{"compound": "reaction CCCCHO* + O* → CCCCO* + OH* on the Mo(110) surface", "method": "harmonic transition-state theory on RPBE//rev-vdW-DF2", "log10 of the forward rate constant in s⁻¹ (200 °C, per site at unit coverages)": -8.0, "log10 of the forward rate constant in s⁻¹ (300 °C, per site at unit coverages)": -4.3, "log10 of the forward rate constant in s⁻¹ (400 °C, per site at unit coverages)": -1.6, "log10 of the backward rate constant in s⁻¹ (300 °C, per site at unit coverages)": 6.7}
{"compound": "RuO2(a) → RuO(a) + O(a) on the Ru(0001) surface with a preadsorbed carbon density of 3.9 atoms/nm²", "system": "1.02 nm² cell", "method": "harmonic transition-state theory on RPBE//rev-vdW-DF2", "remark": "the search may have missed a lower arrangement of the layer", "log10 of the forward rate constant in s⁻¹ (200 °C)": 9.5, "log10 of the forward rate constant in s⁻¹ (300 °C)": 10.1, "log10 of the forward rate constant in s⁻¹ (400 °C)": 10.6}